DFT results

Within DFT-PBEsol, the (100) surface of WTiSi2 [Pmn21] (4.0 Å film) is found to have a surface energy per unit area of 2.15 J/m2.

Within SevenNet-0 (machine-learned potential), a Mg3Au2Zn(110) slab [P4/mmm, tetragonal] (thickness t = 11.7 Å) is found to have a surface energy per unit area of 0.66 J/m2.

Within PBEsol+D3(BJ), the (010) surface of Cd4HgS4Se [Imm2] (4.2 Å film) (remark: doubtful: it includes the strain energy of another functional's geometry) is found to have a surface energy per unit area of 0.57 J/m2.

Within PET-OMat-S (machine-learned potential), the (11-20) surface of V4ZnAlC2 [P-6m2] (4.3 Å film) is found to have a surface energy per unit area of 2.57 J/m2.

a La2AsSb(110) slab [P4/mmm, tetragonal] (thickness t = 12.6 Å) was studied in DFT-HSE06 (remark: doubtful: it includes the strain energy of another functional's geometry), where its surface energy per unit area equals 0.52 J/m2.

an YPd2Ga(110) slab [Pnma, orthorhombic] (thickness t = 7.6 Å) was studied in HISS (remark: doubtful: it includes the strain energy of another functional's geometry), where its surface energy per unit area equals 1.32 J/m2.

Within DFT-r2SCAN, an Au4CuGa(010) slab [Cmmm, orthorhombic] (thickness t = 10.9 Å) is found to have a surface energy per unit area of 0.86 J/m2.

a Mg4Rh5Ge(110) slab [P4/mmm, tetragonal] (thickness t = 6.5 Å) was studied in BLYP (remark: doubtful: it includes the strain energy of another functional's geometry), where its surface energy per unit area equals 1.12 J/m2.

a Ta6Cr5Mn(001) slab [Immm, orthorhombic] (thickness t = 19.4 Å) was studied in r²SCAN+rVV10, where its surface energy per unit area equals 3.43 J/m2.

Within HSE03, the (111) surface of Pt3O4 [Pm-3n] (8.1 Å film) (remark: doubtful: it includes the strain energy of another functional's geometry) is found to have a surface energy per unit area of 1.82 J/m2.

Within r²SCAN+SOC, a LuO2(010) slab [C2/m, monoclinic] (thickness t = 7.1 Å) is found to have a surface energy per unit area of 1.59 J/m2.

a Mn3Co4Ga(100) slab [I4/mmm, tetragonal] (thickness t = 6.0 Å) was studied in HSEsol (remark: doubtful: it includes the strain energy of another functional's geometry), where its surface energy per unit area equals 1.63 J/m2.